According to r²SCAN, vacancy-mediated Mo diffusion in Ta2AlC (space group P63/mmc) (substituting for Al, as a complex with a vacant Al site) has a Mo magnetic moment in the lowest-energy configuration of 0 μB, a ΔV_rel (ground state) of 1.3 Å^3, a shortest Mo-Ta distance in the lowest-energy state of 2.80 Å and a shortest Mo-Al distance in the lowest-energy state of 2.92 Å. According to HSE06 ΔSCF on r²SCAN geometries, an O atom (neighbours Ga at 1.97 Å (which has 4 O), Zn at 1.98 Å (3 O), Zn at 1.99 Å (4 O), Zn at 2.09 Å (3 O); 2.62 Å from the defect) at an O vacancy holding one H (charge +1; as H on metal; the missing O was bonded to 1 Ga and 3 Zn; nearest metals Ga at 1.8 Å, Zn at 2.0 Å, Zn at 2.5 Å, Zn at 2.7 Å and Ga at 3.2 Å) in Ga-Zn-O in the amorphous phase (Ga:Zn at. ratio 1:5) (remark: not checked against measurements; a learned potential made the glass; without the cell's charged background, about 0.2 eV higher per unit of positive charge) has an O 1s BE shift vs. mean O BE of the defect-free film of 0.91 eV. According to r²SCAN, an O atom (bonded to 2 In and 2 Zn; 2.52 Å from the defect) at an O vacancy holding one H (charge -1; as H on metal; the missing O was bonded to 1 In and 3 Zn; nearest metals Zn at 1.7 Å, In at 1.8 Å, Zn at 2.2 Å, Zn at 2.5 Å and Zn at 3.5 Å) in amorphous phase of In-Ga-Zn-O with 1:1:2 cation stoichiometry (remark: such values missed their lab check; a learned potential made the glass; it may ionize in a larger cell; metals trap two of the electrons, and in HSE06 such forms are almost never as stable as charge +1) has a ¹⁷O NMR quadrupolar coupling parameter C_Q of 2.80 MHz and an asymmetry parameter η of the electric field gradient tensor of 0.38. At the harmonic transition-state theory on r²SCAN+rVV10//rev-vdW-DF2 level, CH3NH(ads) → CH2NH(ads) + H(ads) on Al/Cu-terminated η2-CuAl(001) in the b < c < a axis setting (remark: the same calculation in rev-vdW-DF2 missed its lab check on barriers; the saddle is mainly another motion than the bond's breaking) shows a lg(k_fwd/s⁻¹) at 200 °C of 0.1, a lg(k_fwd/s⁻¹) at 300 °C of 2.4, a lg(k_fwd/s⁻¹) at 400 °C of 4.0 and a base-10 logarithm of the per-site reverse rate constant in s⁻¹ at 300 °C and unit coverages of 5.7. At the r²SCAN on HSE06 geometries level, the N-N pair (N_O–N_O) in bixbyite Y2O3 (charge -1, spin 1/2, about C2 symmetry, nucleus: O with 4 Y at 2.25 to 2.37 Å, 2.97 Å from the atom with the most spin, mean of 2 alike) (remark: this charge is never the stable one) shows a CQ(¹⁷O) of -0.74 MHz and an integrated spin magnetization in the atom's Voronoi volume of 0.008 electrons. According to PBE0-D3(BJ) on r²SCAN+rVV10 geometries, the reaction C=C + HCl → C(Cl)-CH of one molecule with one C=C bond in hydrogenated amorphous carbon (a-C:H, 36 at.% H, C96H54 cell) (at one 1.37 Å bond picked for a low product, with the attacked C bonded to 1 H and 2 C, and the double bond's other C to 3 C at angles of 108° and 127° to the bond) (remark: the glass is a bond-switching model) has a calculated zone-centre energy gap of the cell prior to the molecule's arrival of 3.67 eV and a calculated band gap Eg of the simulation cell (Γ point, product) of 3.60 eV. According to HSE06 ΔSCF on r²SCAN geometries, the Be-F pair (Be_Si–F_i) in 4H-SiC (4H polytype, charge -1, on the Si site with 4 C at 1.89 to 1.90 Å, atom: F with 1 C at 1.46 Å and 1 Be at 1.54 Å, part of the defect) (remark: such values missed their lab check, which had only other elements) has a F 1s XPS chemical shift vs. F on the C site (q = +1) of -1.23 eV. At the r²SCAN level, Si dangling bond with two Si and one O back bonds near the Si(001)/HfSiO4 interface (0.6 Å into the Si from interface 2, the lower (001) face of Si against HfSiO4, total charge 0, reaction: Si• + HCl → Si-Cl + H) (remark: one path at one site in one model; the released atom ends up bonded, not free; an end point may not be fully relaxed; the path dips below its end; not checked against measurements) shows a final-state energy relative to the isolated neutral dangling bond and gas-phase HCl of 0.31 eV. According to harmonic transition-state theory on RPBE//rev-vdW-DF2, the reaction HMe-amd* → Me-amd* + H* on Co(0001) (HMe-amd: N,N'-dimethylacetamidine, Me-amd: N,N'-dimethylacetamidinate) has a base-10 logarithm of the per-site reverse rate constant in s⁻¹ at 300 °C and unit coverages of 6.3 and a base-10 logarithm of the reactive sticking coefficient at 300 °C of -9.1. According to binary-encounter-Bethe (BEB) theory on G0W0 levels//ωB97X-D3(BJ), gaseous Ga(OMe)3 (name: trimethoxogallium) (remark: not checked against measurements) has an electron energy at the ionization cross section maximum of 85 eV. According to r²SCAN, Si_Ru substitutional defect in amorphous Ru50Ti50 (site-averaged) (remark: not checked against measurements; a learned potential made the glass) has a substitution energy with bulk Si and bulk Ru as reference states of -0.97 eV. At the ωB97M-V//ωB97X-D3(BJ) level, the gas-phase protolysis TaI5 + (CH3)2NNH2 → Ta(CH3N(CH3)NH)I4 + HI (remark: this method missed its lab check on activation energies) shows a singlet TS enthalpy at 298 K with respect to the isolated reactants (step 1 of 2) of -10.5 kJ mol⁻¹. At the HSE06 level, the La-H pair (La_Hf–H_i) in ferroelectric orthorhombic HfO2 (charge -1, spin 1/2, about C1 symmetry, nucleus: O with 2 Hf at 2.00 to 2.03 Å and 1 La at 2.40 Å, 2.47 Å from the atom with the most spin) (remark: this charge is never the stable one; the electron may be partly the host's own) shows an isotropic hyperfine interaction with the oxygen-17 nucleus of -8.90 MHz, an A_dip(¹⁷O) (A∥ = A_iso + 2A_dip) of -5.93 MHz, a CQ(¹⁷O) of 0.99 MHz, a ηQ of 0.86, an integrated spin magnetization in the atom's Voronoi volume of 0.036 electrons and an atomic s spin population ρs (PAW sphere) of 0.001 electrons. According to PBEsol on HSE06+D3(BJ) geometries, an O vacancy (charge +2; 3.1 Å into the amorphous HfO2 from the interface; nearest its centre are Hf at 2.1 Å, Hf at 2.2 Å and O at 2.2 Å) in a stack of amorphous HfO2 on single-layer MoS2 (remark: atoms' shifts narrowly missed their lab check; one small model of the interface) has a defect-induced initial-state Hf 4f core-level shift for one atom 2.1 Å from the defect center of 0.70 eV, a defect-induced initial-state Hf 4f core-level shift for one atom 2.2 Å from the defect center of 0.75 eV, a defect-induced initial-state O 1s core-level shift for one atom 2.2 Å from the defect center of 0.87 eV, a defect-induced initial-state O 1s core-level shift for one atom 2.3 Å from the defect center of 0.81 eV, a defect-induced initial-state O 1s core-level shift for one atom 2.5 Å from the defect center of 0.66 eV and a defect-induced initial-state Hf 4f core-level shift for one atom 2.6 Å from the defect center of 0.30 eV. At the rev-vdW-DF2 level, CH3CH2O adsorbed on Ru(0001) precovered with 9.8 O per nm² (1.02 nm² cell) shows a net QTAIM charge on the adsorbate of -0.33 e, a ΔΦ (after minus before adsorption) of -0.93 eV and a harmonic ν_max of the adsorbate of 3038 cm-1. According to RPBE//r²SCAN+rVV10, the ligand transfer Cl* + SiI(CH3)3 → I* + SiCl(CH3)3, which hands I to a top Ni atom (originally bonded to 5 Cl) on NiCl2 (10-14) surface (lateral cell area of 1.44 nm²) (remark: r2SCAN+rVV10 missed its lab check on barriers) has an intrinsic activation energy (relative to the adsorbed reactant) of 1.20 eV, a TS energy relative to separated reactants of 1.33 eV and an Ea,rev (from the adsorbed products) of 0.55 eV. According to r²SCAN on r²SCAN+rVV10 geometries, the reaction In-O + H2 → In-H + H-O of one molecule with one In-O bond in InGaZnO4 with an amorphous structure (one 2.09 Å bond, chosen for its low-lying saddle point, between the attacked In (bonded to 5 O) and the leaving O (bonded to 1 Zn and 2 In, at 93° and 132° to the bond)) (remark: the same calculation in r2SCAN+rVV10 missed its lab check on reaction energies; a learned potential made the glass; other bonds change too; the search is unsure in glasses with a metal; reducing the cations instead may be far more favourable; includes a lasting rearrangement of the glass) has a reaction energy relative to the gas-phase molecule and the pristine glass (negative = exothermic) of 0.24 eV. According to one-shot HSE06 on r²SCAN+rVV10 orbitals and geometries, a free-standing (110) film of 6 cation layers cut from rutile (P42/mnm) TiO2 (2×1 cell, bare, doped with 2 Lu for Ti and 1 O vacancy per 38 Å² cell, dopants in the outermost cation layer) (remark: the same calculation in r2SCAN+rVV10 missed its lab check) has a Lu segregation energy from the middle of the slab, negative values favourable of -0.688 eV per Lu. At the r²SCAN level, InGaZnO4 (R3m) with Tl on 25% of the Zn sites (3.1×10²¹ cm⁻³) (crystal with Ga and Zn in separate layers, periodic array of neutral dopants, at the undoped r2SCAN lattice, site symmetry 3m) (remark: not checked against measurements) shows a ⟨dNN⟩ around Tl of 2.192 Å, a length of the shortest bond to thallium of 2.160 Å, a d_max(Tl–NN) of 2.203 Å, a distance of Tl from the ideal lattice position of 0.06 Å and an average first-nearest-neighbor (1NN) distance at the host site prior to substitution of 1.987 Å. At the HSE06-D3(BJ)//r²SCAN+rVV10 level, the reaction O-InMe2* + O → O-InOMe* + Me (ligand's substitution by a radical; following O-H* + InMe3 → O-InMe2* + CH4; the grafted In is bonded to one O and one OH of the surface) on hydroxylated bixbyite In2O3(111), with 3.4 bridging OH per nm² (1.78 nm² cell) (remark: not checked against measurements; no saddle was found) shows a ΔE‡_overall, largest rise from any state to a subsequent one, desorption step included of 0.30 eV. At the r²SCAN on HSE06 geometries level, the Si-Zn pair (Si_Ga–Zn_Ga) in beta-Ga2O3 (net charge +1, electron spin 1/2, host Ga sites with 4 bonds to O averaging 1.84 Å and 4 averaging 1.84 Å, symmetry close to C1) shows a total net spin on gallium atoms of -0.02 electrons, a total net spin on oxygen atoms of 1.01 electrons, a total net spin on silicon atoms of 0.00 electrons and a total net spin on zinc atoms of 0.01 electrons. According to ωB97X-D3(BJ), the transition state of the gas-phase abstraction Rh(EtCp)(CO)2 + O → Rh(cyclo[C(CHCH3)CHCHCHCH])(CO)2 + OH (on the S = 1 surface) has an abs(ν_imag) of 1618 cm-1, a length of the additional Rh-O bond between the two reactants of 2.39 Å, a Rh–O Mayer BO (additional inter-reactant bond) of 0.49, a Hirshfeld charge of the first reactant fragment of 0.33 e and a total spin population on the atoms of the first reactant of 0.95. According to RPBE on rescaled rev-vdW-DF2 geometries, O absorbed interstitially just under the Al-terminated NiAl(100) surface (1.5 O atoms/nm², lowest-energy site 2.15–4.3 Å below the surface) (remark: the same calculation in rev-vdW-DF2 missed its lab check on pure metals) has an energy relative to adsorbed O of 3.25 eV. At the r²SCAN with a full core hole level, the mean spectrum of 48 random O atoms in amorphous phase of In-Ga-Zn-O with 4:2:3 cation stoichiometry (no defects present, broadening width 1 eV, energy scale anchored to the peak measured in ZnO) (remark: such values missed their lab check; a learned potential made the glass) shows an O K-edge onset energy (σ = 0.25 Mb) of 531.81 eV, an O K-edge XAS centroid (528–548 eV) of 538.53 eV and a position of the only O K-edge absorption peak of 534.3 eV. According to r²SCAN on r²SCAN+rVV10 geometries, the reaction Zn-O + NH3 → Zn-NH2 + H-O of one molecule with one Zn-O bond in ZnSnO3 with an amorphous structure (single typical site, bond length 1.91 Å, target Zn coordination: 4 O, leaving O coordination: 2 Zn and 1 Sn, angles to the bond at O: 103°, 117°) (remark: barely checked against measurements; a learned potential made the glass; other bonds change too; probably about 0.2 eV too low, to judge by coupled cluster on molecules; the search is unsure in glasses with a metal; next to no barrier is left with zero-point energy) has a transition-state energy above the molecule's lowest state beside the bond of 0.10 eV. At the r²SCAN+rVV10 on rev-vdW-DF2 geometries level, an ordered monolayer of the sulfonic acid C10H5F17O3S (R-SO3H → RSO3* + H*, R = 1H,1H,2H,2H-perfluorodecyl, H* on a surface anion) on clean anatase TiO2(101) surface (2-molecule cell, 3.45 molecules/nm²) (remark: not checked against measurements) shows a reaction energy per molecule relative to the uncoated surface and gas-phase molecules (negative = favorable) of -2.74 eV. According to RPBE on r²SCAN geometries, vacancy-mediated Sc diffusion in IrAl (space group Pm-3m) (substituting for Ir, as a complex with a vacant Ir site) (remark: not checked against measurements; an upper bound; activation energies built on it missed their lab check) has a barrier to long-range 3D migration of 4.48 eV and a peak energy of the highest impurity–vacancy exchange step, measured from the most strongly bound impurity–vacancy pair of 1.69 eV. According to PBEsol on HSE06 geometries, the S-F pair (S_O–F_i) in alpha-quartz SiO2 (space group P3221) (charge 0, spin 1/2, about C1 symmetry, nucleus: O with 2 Si at 1.61 to 1.62 Å, 2.88 Å from the atom with the most spin) has an isotropic hyperfine interaction with the oxygen-17 nucleus of -13.8 MHz, an A_dip(¹⁷O) (A∥ = A_iso + 2A_dip) of -4.58 MHz, a CQ(¹⁷O) of -5.10 MHz and an integrated spin magnetization in the atom's Voronoi volume of 0.033 electrons. According to LAK on r²SCAN geometries, an O atom (bonded to 4 In; 3.62 Å from the defect) at interstitial H (charge +1; as a hydroxyl; nearest metals Zn at 2.4 Å, In at 2.6 Å, In at 2.8 Å, In at 2.9 Å and In at 3.0 Å) in In-Zn-O in the amorphous phase (In:Zn at. ratio 2:1) (remark: such values missed their lab check; a learned potential made the glass; the structure isn't a minimum in HSE06) has a ¹⁷O NMR quadrupolar coupling parameter C_Q of 4.00 MHz. At the HSE06 ΔSCF on r²SCAN+rVV10 geometries level, a surface Ge atom (bonded to 2 Si and Ge, and to Ru of the adsorbate; 0.7 Å below the adsorbate-free surface's top heavy atom) beside intact adsorbed Ru(EtCp)2 on bare Si0.5Ge0.5(100), with buckled dimers (p(2×2)) (coverage 0.82 per nm²) (remark: its lab check passed, but had no case like this; one random arrangement of the alloy; partly dissociated, with a bond stretched by over 18%; a 3p hole stands in for the 3d one) shows an EB(Ge 3d5/2) (adsorbate-free surface E_vac = 0, calibrated to one experimental line) of 33.93 eV and a Ge 3d5/2 BE shift from the substrate signal of -0.01 eV. At the r²SCAN-D4/SMD//B3LYP-D4 with 12 explicit outer waters level, the uptake of one H4SiO4 by aqueous [Ge(H3SiO4)(OH)4]⁻ to form [Ge(H3SiO4)2(OH)3(H2O)]⁻ (ligand, in any protonation state: silicate) (remark: not checked against measurements, and ωB97M-V/SMD's mean absolute error on binding constants is 2.5 log units) shows a logarithm of the equilibrium constant (log_10 K) at 25 °C of 0.9. According to HSE06, a single oxygen vacancy near the interface between (100)-oriented orthorhombic HfO2 and the amorphous SiO2 beneath it (0.3 Å into orthorhombic HfO2 from interface 1, site bonded to 2 Hf + 1 Si) (remark: one site in one model) has a total spin moment in charge state -1 of 1 μB, a closest Si···Hf approach across the vacancy at charge state -1 of 2.71 Å and a maximum Hirshfeld spin moment on a single atom (Si), charge state -1 of 0.39 μB.